DFT results

## H-precovered InN(0001), reaction Mg(C5H5)2(g) + H* → MgC5H5* + C5H6(g) (exchange with a surface group; the molecule's C atom bonds to the surface group's H atom, and the rest of the molecule stays on the surface) at a surface In atom, H on 3 of every 4 surface atoms, 1.30 nm² slab cell
HSE06-D3(BJ)//r2SCAN+rVV10 results
remark: not checked against measurements
activation barrier from an intermediate: 1.37 eV
ΔE‡ measured from the infinitely separated reactants: -0.19 eV
barrier for the back reaction out of an intermediate: 1.01 eV
overall reaction barrier, maximum energy rise from any state to a subsequent state, including product desorption: 1.37 eV

## the product complex of the gas-phase ligand exchange ZrF4 + Al(CH3)2Cl → ZrClF3 + Al(CH3)2F, singlet
ωB97X-D3(BJ) results
r(Zr–F) of the scissile bond: 2.13 Å
Mayer bond order of the Zr–F bond broken in the reaction: 0.41
r(Al–Cl) of the scissile bond: 4.39 Å
Mayer bond order of the Al–Cl bond broken in the reaction: 0.00
zirconium–chlorine distance for the bond that the reaction forms: 2.33 Å
Mayer bond order of the new Zr–Cl bond made by the reaction: 1.10

## a (111) superlattice of rock-salt MgO and BeO, 3 and 1 cation planes in turn, stress-free, space group C2/m, pseudocubic axes a ≤ b ≤ c, single domain at 0 K and fixed strain
LDA results
remark: not checked against measurements; the rock-salt cell is probably only metastable; r2SCAN+rVV10 misses the rise in permittivity seen in real (Be,Mg)O films
Tr(ε$_{static}$)/3: 10.6
static k value (out of plane): 10.5
static κ along the a axis: 8.46
static ε$_{r}$ along b: 11.7
static dielectric constant along c: 11.7

## [Cu(C$_{2}$H$_{3}$N$_{3}$)(H$_{2}$O)$_{2}$]⁺(aq) + C$_{2}$H$_{3}$N$_{3}$(aq) ⇌ [Cu(C$_{2}$H$_{3}$N$_{3}$)$_{2}$]⁺(aq) + 2 H$_{2}$O, ligand, in any protonation state: 1,2,4-triazole
LC-ωPBE-D3(BJ)/SMD//B3LYP-D4 with no outer waters results
remark: the same calculation in ωB97M-V/SMD missed its lab check; the method's mean absolute error on like measurements is 8.8 log units
lg K for complex formation at 25 °C: 6.2